When an N atom (bonded to 2 C, and to Si of the surface) of intact adsorbed pyridine on non-crystalline Si<sub>3</sub>N<sub>4</sub> with 4.3 F and 4.3 NH terminations per nm² (coverage 0.86 per nm²) is calculated with r²SCAN ΔSCF on r²SCAN+rVV10 geometries (remark: not checked against measurements; one small patch, and a learned potential made the glass; the surface is metastable, as it has a lower form), the initial-state part of the N 1s shift (relative to N bonded to 2 C in gaseous pyridine) is 2.64 eV. When the formation of InF(NH<sub>2</sub>)<sub>2</sub>(NH<sub>3</sub>) and In(NH<sub>2</sub>)<sub>3</sub>(NH<sub>3</sub>) from HF and In(NH<sub>2</sub>)<sub>2</sub>(NH<sub>3</sub>)(NHIn(NH<sub>2</sub>)<sub>2</sub>(NH<sub>3</sub>)) in an aqueous medium (undissociated molecules at 1 mol/L in pure water, no explicit solvent) is calculated with ωB97M-V/C-PCM//B3LYP-D4 (remark: checked against only a few measurements), the reaction Gibbs energy Δ<sub>r</sub>G at 25 °C is -74.2 kJ/mol. We ran rev-vdW-DF2 on Co(cyclo[C(CHCH3)CHCHCHCH])(EtCp) adsorbed on Co/Si-terminated CoSi2(110) and found that its total net Bader charge summed over the adsorbate atoms is -1.40 e, its adsorbate-induced work function change, one adsorbate per 1.62 nm² is -1.09 eV and its highest harmonic vibrational frequency of the adsorbate is 3138 cm⁻¹. When a Zn atom (bonded to 4 O; 3.96 Å from the defect) at an O vacancy with one H 3.5 Å away (charge -1; as H on metal; the missing O was bonded to 2 In and 1 Zn; the metals nearest to the vacant site are In at 1.6 Å, Zn at 1.7 Å, Zn at 1.8 Å, In at 3.6 Å and Zn at 4.0 Å) in amorphous In-Ga-Zn-O (In:Ga:Zn = 2:1:2) is calculated with r²SCAN (remark: not checked against measurements; a learned potential made the glass; metals trap two of the electrons, and in HSE06 such forms are almost never as stable as charge +1; without the cell's charged background, about 0.2 eV higher per unit of positive charge; with the core hole its sign may differ), the initial-state ΔBE(Zn 1s) vs. the Zn mean in the defect-free film is -0.17 eV and the initial-state ΔBE(Zn 1s) vs. the same atom without the defect is 0.04 eV. We ran r²SCAN on the Pb<sub>Ga</sub> defect in ordered Ga<sub>0.125</sub>Al<sub>0.875</sub>N (Cm) (an ordered alloy) and found that its Q<sub>Bader</sub>(Pb), q = +1 is 1.59 e, its Q<sub>Bader</sub>(Pb), q = 0 is 1.22 e and its Q<sub>Bader</sub>(Pb), q = -1 is 0.93 e. We ran r²SCAN on As on Ga's site next to B on Ga's site in zinc-blende GaAs (F-43m) (charge 0, Cs symmetry, local vibrational mode: the 2nd highest of 3) and found that its ω<sub>harm</sub> is 500 cm⁻¹, its harmonic mode frequency ω (64-site supercell, Brillouin zone sampled at one point) is 511 cm⁻¹ and its harmonic wavenumber ν̃ after ¹¹B → ¹⁰B isotope substitution of the defect boron atom is 522 cm⁻¹. We ran rev-vdW-DF2 on the band of the symmetric stretch of H bonded to B and Ge (mixed with the antisymmetric stretch of H bonded to B and Ge; one mode per cell) at the reacting site after the step B2H6(g) → BH3* + BH3(g) (at the two atoms of one dimer (bare Ge and bare Ge)) on Ge(001)-(2×1) surface terminated with hydrogen except at the reaction site (2.6 nm² cell) (remark: the product may have lower forms) and found that its harmonic vibrational wavenumber ν̃ is 1375 cm⁻¹. We ran r²SCAN+rVV10 on rescaled rev-vdW-DF2 geometries on Ag in place of one Si atom in the top plane of the Si/Ti-terminated C54-TiSi2(131) surface (axes a < b < c) (remark: the same calculation in rev-vdW-DF2 missed its lab check on pure metals) and found that its substitution energy of Ag for Si relative to bulk Ag and bulk Si is 1.15 eV and its energy of segregation from the corresponding site 4.6 Å deep to this site (negative if favorable) is -1.27 eV. When manganese substituting for molybdenum next to one hydrogen adatom in free-standing monolayer 2H-MoTe<sub>2</sub> is calculated with HSE06 (remark: the same atoms are lower as another defect; such sites, shapes and spins missed their lab check), the d<sub>NN</sub>(Mn–Te), q = +1 is 2.63 Å, the net Bader charge of Mn in the +1 charge state is 0.80 e, the d<sub>NN</sub>(H–Te), q = +1 is 1.69 Å, the height of the H atom above the outermost atomic plane (q = +1) is 1.34 Å, the net Bader charge of H in the +1 charge state is -0.22 e and the d<sub>NN</sub>(Mn–Te), q = 0 is 2.62 Å. We ran PBEsol ΔSCF on r²SCAN geometries on the (B<sub>N</sub> + O<sub>N</sub>) complex in hexagonal BN (at the measured lattice, charge +1, atom: N with 3 B at 1.41 to 1.47 Å, 2.5 Å from the defect) (remark: such values missed their lab check) and found that its N 1s BE shift vs. pristine crystal is 1.31 eV. When the ligand transfer F* + Ga(CH3)3 → CH3* + GaF(CH3)2, which hands CH3 to a top Hf atom (originally bonded to 5 F and 3 O) on fluorinated monoclinic HfO2(-111), with 18.3 F per nm² (1.31 nm² cell) is calculated with HSE06-D3(BJ)//r²SCAN+rVV10 (remark: not checked against measurements; the starting site has a lower form; the surface is metastable, as it has a lower form), the energy of the most stable bound configuration located relative to reactants at infinite separation is -1.25 eV and the ΔE<sub>r</sub> from the lowest-energy bound state found to the separated products is 2.18 eV. When Zr migration by the vacancy mechanism in TaSi2 (P6222) (on Ta's site, paired with a vacancy of Ta, rich limits set by the pure elements or spontaneous vacancies, ignoring other compounds) is calculated with RPBE on r²SCAN geometries (remark: the same calculation in r2SCAN missed its lab check; an upper bound; diffusion in real samples may be far faster), the activation energy for diffusion including vacancy formation in the tantalum-rich limit is 8.27 eV and the activation energy for diffusion including vacancy formation in the silicon-rich limit is 6.93 eV. We ran harmonic transition-state theory on rev-vdW-DF2 on adsorbed SiH<sub>3</sub>Cl → adsorbed SiH<sub>2</sub>Cl + adsorbed H on Co/Si-terminated CoSi(100) bearing 3.2 Me-amd ligands per nm² (1.56 nm² cell, Me-amd: N,N'-dimethylacetamidinate) (remark: this method missed its lab check on clean surfaces' barriers; the layer rearranges into a lower form than its reference; the layer has a lower arrangement that the search missed; the surface itself rearranges; the layer rearranges into a higher form than its reference, and a lower one may exist) and found that its log10 of the reverse rate coefficient in s⁻¹ per surface site at 300 °C, for unit coverages of the reacting species is 6.4. When the Ni<sub>i</sub> defect in α-Al<sub>2</sub>O<sub>3</sub> (charge +1, spin 1/2, about Ci symmetry, nucleus: Ni with 6 O at 2.01 to 2.13 Å and 2 Al at 2.18 Å, part of the defect and with the most spin) is calculated with DD-PBE0 on HSE06 geometries (remark: transition-metal guests' couplings missed their lab check; much of the isotropic part may be the PAW potential's error; the orbital term is left out, and may be large), the isotropic component of the nickel-61 hyperfine tensor is 84.2 MHz. We ran HSE06 (partly with r²SCAN force constants) + T-matrix and Boltzmann transport on the Ba<sub>In</sub> defect in ZnInGaO<sub>4</sub> (R3m) (ordered model, charge -1, no free-carrier scattering, 1e20 defects/cm³, averaged over directions) (remark: the same calculation in r2SCAN missed its lab check on dopants that give free carriers; the defect's scattering is probably a little low; the real, disordered material conducts heat much less well) and found that its lattice thermal conductivity at 300 K with defect scattering from force-constant changes only is 20.9 W m⁻¹ K⁻¹. We ran HSE06 on the Ni<sub>Mg</sub> defect in ordered Mg<sub>0.75</sub>Cd<sub>0.25</sub>Te (P-43m) (an ordered alloy) (remark: this method missed its lab check) and found that its maximum stable charge state, q<sub>max</sub> is 0.00 e and its q<sub>min</sub> (lowest stable charge state) is -1 e. When the aqueous SiF<sub>3</sub>-CH<sub>2</sub>CH<sub>2</sub>SiH<sub>3</sub> + OH⁻ reaction (Si-C bond broken, SiC or SiCO cluster model) (3 further explicit waters, etchant at 1 mol/L, associative path) is calculated with ωB97M-V/C-PCM//B3LYP-D4 (remark: this method missed its lab check), the relative Gibbs energy of the pre-reactive complex (25 °C, separated reactants as zero) is 38.8 kJ/mol, the Gibbs free energy of the intermediate (adduct) relative to the separated reactants at 25 °C is -56.1 kJ/mol, the ΔG‡_TS2 vs. infinitely separated reactants, Si-O formation, Si-C scission and H transfer, 25 °C is 83.4 kJ/mol and the relative Gibbs energy of the post-reaction complex (25 °C, separated reactants as zero) is -157.6 kJ/mol. When the reaction O-H* + O-Ni(acac)* → (O)2Ni* + Hacac (later ligand exchange; following O-H* + Ni(acac)2 → O-Ni(acac)* + Hacac; the grafted Ni is bonded to one O, one OH and one Si of the surface) on amorphous SiO<sub>2</sub> surface bearing 4.1 OH groups per nm² (1.45 nm² cell) is calculated with transition-state theory on ωB97M-V//r²SCAN+rVV10 (remark: r2SCAN+rVV10 missed its lab check on barriers; a second program differs on some of this step's energies; a spin crossing wasn't calculated; a structure isn't fully relaxed; one patch of a glass that a learned potential made; the products lie above the transition state), the log₁₀ of the first-order rate constant for barrier crossing at 100 °C, in s⁻¹ is 1.2, the log₁₀ of the first-order rate constant for barrier crossing at 200 °C, in s⁻¹ is 3.6, the log₁₀ of the first-order rate constant for barrier crossing at 300 °C, in s⁻¹ is 5.1 and the log₁₀ of the first-order rate constant for barrier crossing at 400 °C, in s⁻¹ is 6.2. We ran rev-vdW-DF2 on the formation of N(CH3)2* and NH2* from (CH3)2NNH2* on rhodium (111) precovered with CO at an areal density of 9.9 × 10¹⁴ cm⁻² (supercell area of 1.01 nm²) (remark: this method missed its lab check on clean surfaces' barriers; the surface itself rearranges; the layer rearranges into a higher form than its reference, and a lower one may exist; any barrier to entering the layer is left out; the saddle is mainly another motion than the bond's breaking) and found that its E<sub>a</sub>,app (from the gas-phase reactant) is -0.05 eV. We ran rev-vdW-DF2//r²SCAN+rVV10 on the reaction HfH* + F* + H2(g) → HfH2* + HF(g) at the added Hf atom (originally bonded to 6 F) on HfF<sub>4</sub>(100) + 1 HfF<sub>4</sub> unit (1.52 nm² cell) (remark: not checked against measurements) and found that its ΔE of ligand uptake is 2.01 eV. We ran HSE06 on Al on Ge's site next to interstitial H in α-quartz GeO2 (P3121) (charge +1, spin 1/2, about C1 symmetry, nucleus: O with 1 Al at 1.70 Å and 1 Ge at 1.73 Å, 2.7 Å from the atom with the most spin) (remark: HSE06, which gave the structure, may spread the hole too far) and found that its smallest-magnitude principal value of the ¹⁷O hyperfine tensor is 4.91 MHz, its intermediate-magnitude principal value of the ¹⁷O hyperfine tensor is 4.98 MHz, its ¹⁷O principal hyperfine coupling constant (largest in magnitude) is -56.5 MHz and its core contribution to the ¹⁷O Fermi contact term is 17.2 MHz. We ran r²SCAN+rVV10 on r²SCAN geometries on an extra Au atom in FSG dielectric (SiOF) (7% F) (charge 0, mean over cells) (remark: not checked against measurements; the glass is a bond-switching model) and found that its diffusion barrier for 10 Å of travel starting at the global-minimum site is 0.73 eV. We ran rev-vdW-DF2 on Rh(CH<sub>2</sub>CHCH<sub>2</sub>)(CO)<sub>2</sub>* dissociation to Rh(CH<sub>2</sub>CCH<sub>2</sub>)(CO)<sub>2</sub>* + H* on the Si-terminated (011) surface of MnP-type RhSi, axes ordered b < a < c, with a precoverage of 12.6 Si per nm² (1.58 nm² cell) (remark: the barrier may be too high, as the path starts above the reactants' lowest state; the search may have missed a lower arrangement of the layer) and found that its breaking C-H bond distance at the TS is 1.67 Å, its magnitude of the TS imaginary frequency with the slab atoms held fixed is 621 cm⁻¹, its net QTAIM charge on the adsorbate in the transition state is -1.29 e and its zero-point energy correction to the forward activation energy is -0.21 eV. We ran PBEsol on HSE06 geometries on the (Mg<sub>C</sub> + O<sub>C</sub>) complex in diamond (C) (charge -1, spin 1/2, about Cs symmetry, nucleus: C with 4 C at 1.53 to 1.54 Å, 3.7 Å from the atom with the most spin, mean of 2 alike) and found that its carbon-13 contact hyperfine coupling is 12.6 MHz, its axial component b of the carbon-13 hyperfine tensor (A∥ = a + 2b) is 1.41 MHz and its atomic spin population (Voronoi partitioning) is 0.011 electrons.